{"formula": "Ge4S2TeSe", "sg": "#6", "case": "3 + 3 superlattice", "xc": "PBEsol", "density [g/cm³]": 5.392, "mean distance to the nearest neighbour [Å]": 2.587, "lattice constant a [Å]": 6.709, "lattice constant b [Å]": 3.907, "lattice constant c [Å]": 19.79, "β of the conventional cell [°]": 90.52}